Computed values

r2SCAN+rVV10 gives held-flat layered hexagonal Al₀.₇₅Sc₀.₂₅N with 6.25% O substituting on the anion sublattice and 2.08% charge-compensating vacancies on the cation sublattice (wz (0001) in-plane lattice, ε_∥ = 0%, 1 SQS, Al₃₅Sc₁₂N₄₅O₃) an effective coordination number of Al of 3.5, a mean bond length of Al of 1.845 Å, an effective coordination number of Sc of 4.4, a mean bond length of Sc of 2.035 Å, an effective coordination number of N of 3.6 and a mean bond length of N of 1.883 Å.
RPBE//rev-vdW-DF2 gives the reaction Ti(cyclo[CCHCHCHCH])* → Ti* + cyclo[CCHCHCHCH]* on Al-terminated γ-TiAl(110) precovered with 15.3 Al per nm² (1.37 nm² cell) (remark: the surface itself rearranges; the layer rearranges into a higher form than its reference, and a lower one may exist; the barrier may be far too high, as the path may not begin at the reactant's lowest pose; only an estimate, as no saddle converged) an activation barrier from the adsorbed reactant of 2.08 eV.
r2SCAN on HSE06 geometries gives an Al atom occupying an Y lattice site complexed with a N atom occupying an O lattice site (AlY–NO) in cubic Y₂O₃ (charge 0, spin 1/2, on the Y site with 6 O at a mean 2.28 Å, about C1 symmetry, nucleus: O with 4 Y at 2.22 to 2.31 Å, 4.69 Å from the atom with the most spin) (remark: the sign means little, as η is near 1) a quadrupole coupling eQVzz/h of ¹⁷O of 0.89 MHz.
LDA on r2SCAN+rVV10 geometries gives a shorted capacitor of wurtzite Ga0.67Sc0.33N (0001) between W-ended WN(0001) electrodes (8 cation planes thick, ordered alloy with zigzag chains of the rarer cation, NiAs-type WN strained to fit the film, single domain) (remark: the same calculation in r2SCAN+rVV10 missed its lab check; an interface reacted; includes any change in the interface's bonding) a change in the electron barrier on polarization switching (pointing away from the electrode minus toward it) of 0.02 eV.